Computed values

NH2NH adsorbed on Mo(110) precovered with 1.7 C6H6 per nm², 1.75 nm² cell | RPBE//rev-vdW-DF2 (remark: the same calculation in rev-vdW-DF2 missed its lab check on clean surfaces) | formation energy relative to NH3(g) and H2(g): 0.98 eV
AlN(10-10), with one NH2 on each top Al and one H on each top N, band of the Al-N stretch of NH2 bonded to Al and Hf (mixed with the antisymmetric Al-N stretch of NH bonded to three Al; one mode per cell) at the reacting site after the step N-H* + HfCl4 → N-HfCl3* + HCl, 0.9 nm² cell | rev-vdW-DF2 (remark: the product may have lower forms) | average bond length for the stretching mode: 1.915 Å
the reaction SiH3N(CH3)2* → N(CH3)2* + SiH3* on Si-terminated tetragonal MoSi2(112) precovered with 4.0 N(CH3)2 per nm², 1.24 nm² cell | RPBE//rev-vdW-DF2 (remark: the surface itself rearranges; DFT didn't follow the whole path; the reactant is unbound in this method, so this means little) | forward activation barrier from the adsorbed reactant: 3.32 eV
clean m-HfO2(-111), surface O atom (bonded to 3 Hf, and to O of the adsorbate; 0.7 Å below the adsorbate-free surface's top heavy atom) beside adsorbed atomic O, coverage 0.76 per nm² | r²SCAN on r²SCAN+rVV10 geometries (remark: less sure, as electrons probably drifted into a level that the hole pulls down) | QTAIM charge of O in the presence of the core hole, including the hole's charge: -0.46 e
Ge(110) terminated with 1 ML H (one per top Ge atom) and carrying an extra 8.8 H/nm², 1.36 nm² cell | r²SCAN+rVV10 (remark: a rebuilt layer, which a real surface needn't reach; from a provisional projection) | average back-bond ICOHP to Ge before surface modification (bonds that stay intact, surface Ge that receives 1 added H): -5.28 eV | mean ICOHP of the intact Ge–Ge back bonds after modification, for surface Ge bonded to 1 added H: -5.37 eV
Ir(111) surface with a 1/4 ML (2×2) oxygen overlayer in fcc hollow sites, O atom (bonded to C; one of 2 alike) of intact adsorbed CoCp(CO)2, coverage 0.98 per nm² | r²SCAN+rVV10 (remark: at best metastable, as a reacted form is lower; a bond of the surface opens) | interatomic distance between bonded O and C atoms: 1.18 Å | vertical distance above the highest heavy atom of the adsorbate-free surface: 1.6 Å
cubic C (carbon) (space group Fd-3m), B_C-Sn_C pair, charge +1, C3v symmetry | PBEsol at r²SCAN's lattice | average B–C bond length over 3 bonds to the defect B: 1.531 Å
interstitial H in amorphous In-Si oxide (In:Si = 14:1), mean over samples | HSE06 + transition-state theory with r²SCAN prefactors (remark: a learned potential made the glass; the activation energy is too high, to judge by measurements on In-Ga-Zn oxides) | common logarithm of the defect's diffusion coefficient in cm² s⁻¹, charge state +1, 100 °C: -17.8 | common logarithm of the defect's diffusion coefficient in cm² s⁻¹, charge state +1, 200 °C: -14.4 | common logarithm of the defect's diffusion coefficient in cm² s⁻¹, charge state +1, 300 °C: -12.1 | common logarithm of the defect's diffusion coefficient in cm² s⁻¹, charge state +1, 400 °C: -10.6
diamond cubic silicon (space group Fd-3m), Ga_Si-Ni_i pair, in its lowest form at each charge | HSE06 | P_min (q = 0), lowest principal value of the elastic dipole tensor Pij (P > 0 for expansion): 3.5 eV | intermediate eigenvalue of the elastic dipole tensor in charge state 0 (positive for lattice expansion): 6.7 eV | elastic dipole tensor, max. principal value (q = 0, > 0 for expansion): 8.9 eV
shorted capacitor of tetragonal (P42/nmc) ZrO2 (100) between RuAl(110) electrodes, 8 cation planes thick, clamped to the polar phase's lattice, pseudocubic indices, fourfold axis in the plane along the polar phase's long axis, CsCl-type RuAl strained to fit the film, abrupt single-domain model | RPBE on r²SCAN+rVV10 geometries (remark: the same calculation in HSE06 missed its lab check) | n-type Schottky barrier height ΦBn (mean of the two interfaces): 0.96 eV | mean Schottky barrier for holes at the two interfaces: 3.17 eV
clean rutile SnO2(110), ordered monolayer of the phosphonic acid C6H7O3P (R-PO(OH)2 → RPO3H* + H*, R = phenyl, H* on a surface anion), 3.11 molecules per nm², 2 per cell | r²SCAN+rVV10 on rev-vdW-DF2 geometries (remark: not checked against measurements; sensitive to the slab's thickness; a proton has passed between the heads, so the equation gives their average form) | ΔE_rxn per molecule (vs uncoated surface + gas, negative if favourable): -3.97 eV
amorphous In-Ga-Zn oxide (In:Ga:Zn = 2:1:2), In atom (bonded to 5 O; to 4 O without the defect; 3.70 Å from the defect) at an O vacancy (charge 0; the missing O was bonded to 2 In and 1 Zn; nearest metals In at 1.7 Å, In at 1.9 Å, Zn at 2.0 Å, Zn at 2.9 Å and Ga at 3.6 Å) | LAK on r²SCAN geometries (remark: such values missed their lab check, which had only other elements; a learned potential made the glass) | nuclear quadrupole interaction constant C_Q(¹¹⁵In): 227 MHz
TaN (space group P-62m), Br migration by the interstitial mechanism, at rest Br takes a site of N and pushes that atom out, in the fastest direction, along [001], under 1 bar each of HBr and H2, as if the solution stayed dilute and no compound formed | PBEsol + harmonic transition-state theory on rescaled r²SCAN geometries and vibrations (remark: not checked against measurements; the small cell strains the interstitial, raising its energy; the small cell strains the saddle, raising its energy; one saddle of the network is mostly a move of host atoms, with an assumed prefactor; a lower path may have been missed) | log₁₀[Φ/(atoms m⁻¹ s⁻¹)] at 100 °C: -155.9 | log₁₀[Φ/(atoms m⁻¹ s⁻¹)] at 400 °C: -78.8 | log₁₀[Φ/(atoms m⁻¹ s⁻¹)] at 800 °C: -43.1
zinc-blende gallium(III) phosphide, point defect Hf_Ga, net spin 0 μB at charge +1 and 1 μB at charge 0 | r2SCAN (remark: from an extrapolated curve; such barriers missed their lab check, and real ones can be far lower) | classical e⁻ capture barrier (CCD curve crossing, q_initial = +1): 0.75 eV
trigonal V2N (divanadium nitride) (space group P-31m), Mn solute, rich limits set by the pure elements or spontaneous vacancies, ignoring other compounds | PBEsol on r²SCAN geometries (remark: not checked against measurements; this route is in doubt) | equilibrium interstitial diffusion activation energy Q in the V-rich limit, measured from its lowest-energy site: 3.78 eV | equilibrium interstitial diffusion activation energy Q in the N-rich limit, measured from its lowest-energy site: 5.47 eV
magnesium- and silicon-codoped wurtzite Al0.75Sc0.25N, with 2.08% and 2.08% of cation sites occupied, respectively, stress-free, one quasi-random Al34Sc12SiMgN48 cell, lowest unconstrained path found for polarization reversal in 48 formula units | r²SCAN+rVV10 (remark: not checked against measurements) | ΔEsw (switching barrier): 75.4 meV per formula unit